Compound, Case, Theory, Remark, C_Q (e²qQ/h) of ¹⁷O [MHz]
a-GaZnO (Ga:Zn = 2:1), "O atom (bonded to 2 Ga and 1 Zn; 3.93 Å from the defect) at interstitial H (charge -1; as a hydroxyl; nearest metals Zn at 2.4 Å, Ga at 2.4 Å, Ga at 2.4 Å, Zn at 2.5 Å and Ga at 2.6 Å)", LAK on r²SCAN geometries, such values missed their lab check; a learned potential made the glass; metals trap two of the electrons; includes a lasting rearrangement of the glass, -4.94